Computed values

Formula, Space group, Functional, Volume [Å³/atom]
ZnMgBaSe3, No. 63, r²SCAN, 25.3